{"formula": "HfPd2Au", "sg": "P4/mmm", "case": "(110) surface, 7.3 Å film", "xc": "DFT-r2SCAN", "vacuum work function [eV]": 4.56}
{"formula": "Zr2NbSe6", "case": "Te substituting for Se (next to 1 Nb and 2 Zr) in a sheet, 1 in 18", "xc": "r2SCAN+D3(BJ)-ATM", "vacuum work function [eV]": 5.13}
{"formula": "ScZrRuIn", "sg": "P4mm", "case": "(110)-oriented surface, 9.1 Å thin film", "xc": "DFT (LDA)", "vacuum work function [eV]": 4.21}
{"formula": "Y4Ag2ZnAl", "sg": "R-3m", "case": "(10-10)-oriented surface, 4.4 Å thin film", "xc": "DFT-HSE06", "vacuum work function [eV]": 3.20}